Computed values

Crystal  Space group  experimental value  Functional  Formation energy [eV per atom]
NbGa  I41/amd  -  DFT (r2SCAN)  -0.4
Ca2Cu4GeSi3  P-4m2  -  DFT (r2SCAN)  -0.4
TiPdZn  P-3m1  -  DFT (r2SCAN)  -0.5
PSeCl9  Ima2  -  r2SCAN+rVV10  -0.7
Ba2Ag7Zn2  C2/m  -  DFT (r2SCAN)  -0.1
La3Ga4AmO12  Pm  -  DFT (r2SCAN)  -2.9
SrMoO3  Ibam  SrMoO3 (Pm-3m): formation enthalpy = -306 kcal/mol (298 K)  r2SCAN+U  -2.6
RbLiCdTe2  I-4m2  -  r2SCAN+rVV10  -1.0
Rb3Gd(BO3)2  P-3m1  -  DFT (r2SCAN)  -2.6
RhCu6Au2  Amm2  -  DFT (r2SCAN)  0.1
Mg2In5Ga  Cmcm  -  DFT (r2SCAN)  0.0
CaIrGa  Pnma  -  DFT (r2SCAN)  -0.7